Formula, Space group, System, Functional, Full width at half maximum of the emission band at room temperature for hole capture at charge -1 [eV]
LiCuO, I4/mmm, nitrogen replacing oxygen, r2SCAN with HSE06 band edges, 0.31